Computed values

We ran TASK on r2SCAN+rVV10 geometries on 2H-MoS$_2$ (P63/mmc) with a substitutional O_S density of 3.7×10²⁰ cm⁻³ (1% of the S sublattice) (bulk layered crystal, periodic array of neutral dopants, at the undoped r2SCAN+rVV10 lattice, no spin-orbit coupling) (remark: not checked against measurements) and found that its dopant scattering potential for electrons (rms matrix element times cell volume, between states 0.79 Å⁻¹ apart and 0.01 eV from the band edge) is 5 eV Å³.